DFT results

Mn2Fe5Al (P4/mmm), (100) surface; DFT-r2SCAN; specific surface energy: 2.27 J m⁻²